First-principles data

formula; symmetry; functional; incompressibility [GPa]
CoMnEr; Imma; DFT-r2SCAN; 93